Calculated properties

Crystal  Symmetry  System  Functional  Remark  Result
the gas-phase dissociative ionization e⁻ + BH3(thf) → BH2(thf) + H⁺ + 2 e⁻  -  thf: tetrahydrofuran  CCSD(T)//ωB97X-D3(BJ)  not checked against measurements  thermochemical threshold at 0 K 17.93 eV
Si  -  Ir on a lattice site, charge 0, spin 1/2, about C3v symmetry, nucleus: Si with 1 Ir at 2.31 Å and 3 Si at 2.35 to 2.39 Å, 2.31 Å from the atom with the most spin, mean of 3 alike  hybrid DFT (HSE06)  rough, as it's sensitive to the k-mesh; the isotropic part lacks core polarization  A_iso(²⁹Si) 0.07 MHz; anisotropic ²⁹Si hyperfine constant b (A∥ = a + 2b) -2.88 MHz
amorphous In-Ga-Zn oxide (In:Ga:Zn = 1:3:6)  -  O atom (bonded to 1 Ga and 2 Zn; 2.81 Å from the defect) at an O vacancy (charge 0; the missing O was bonded to 1 Ga and 2 Zn; nearest metals Zn at 1.6 Å, Ga at 1.6 Å, Zn at 2.2 Å, Zn at 2.6 Å and Ga at 3.3 Å)  DFT (r2SCAN)  not checked against measurements; a learned potential made the glass; with the core hole its sign may differ  O 1s binding energy shift without final-state effects, relative to the O average in the defect-free film -0.77 eV; O 1s binding energy shift in the initial-state approximation, relative to the same atom without the defect 0.10 eV
Hg2Na  P6/mmm  cell and coordinates from the r²SCAN meta-GGA  PBEsol + Boltzmann transport with a constant mean free path  not checked against measurements; the lattice has imaginary phonons at 295 K in one or more functionals  relative resistivity change in a transverse magnetic field (orbital effect, averaged over three axes, B times mean free path of 100 T nm) 1.1 %; relative resistivity change in a transverse magnetic field (orbital effect, averaged over three axes, B times mean free path of 1000 T nm) 27 %; orbital Δρ/ρ (B ∥ I, three-axis average, Bℓ = 100 T nm) 0.34 %; orbital Δρ/ρ (B ∥ I, three-axis average, Bℓ = 1000 T nm) 7.8 %